Ca2SeSO6 (space group Pmn21), +3.6% biaxial strain in the (001) plane
functional: PBE
strain energy: 6.600 meV atom⁻¹
mean in-plane stress (negative in compression): 2.059 GPa

Co2Ni3Si10 (space group Immm), +3% uniaxial strain along [100], other dimensions held
functional: r²SCAN
strain energy: 10.51 meV atom⁻¹
axial stress under uniaxial loading (tensile positive): 8.727 GPa

CaTl2Si2 (space group P4mm), +1% biaxial strain in the (110) plane
functional: revPBE+D3(BJ)
strain energy: 1.247 meV atom⁻¹
mean in-plane stress (negative in compression): 0.649 GPa

KLaSn2O6 (space group P4/mmm), +0.5% biaxial strain in the (110) plane
functional: BLYP+D3(BJ)
strain energy: 0.615 meV atom⁻¹
mean in-plane stress (negative in compression): 1.383 GPa

silica (SiO<sub>2</sub>) (space group Cc), -1.5% uniaxial deformation along [100]
functional: non-SCC DFTB (tight binding)
strain energy: 0.439 meV atom⁻¹
axial stress under uniaxial loading (tensile positive): -0.683 GPa

ordered W<sub>0.5</sub>Mo<sub>0.5</sub>O<sub>3</sub>, two-dimensional (2D) nanosheet, in-plane strain: +1.2%, biaxial
functional: PET-OMAD-S (machine-learned potential)
strain energy: 4.617 meV atom⁻¹
mean normal membrane stress (tension positive): 3.466 N/m

TiTaCu<sub>6</sub> (space group Pmm2), +1.2% [100]/[001] shear strain
functional: PET-MAD-S 1.6 (machine-learned potential)
strain energy: 0.226 meV atom⁻¹
shear stress σ<sub>s</sub>: 0.470 GPa

BeGeCTe (space group I2<sub>1</sub>2<sub>1</sub>2<sub>1</sub>), -0.8% uniaxial deformation along [100]
functional: PET-OMAD-S (machine-learned potential)
strain energy: 0.296 meV atom⁻¹
axial stress under uniaxial loading (tensile positive): -0.705 GPa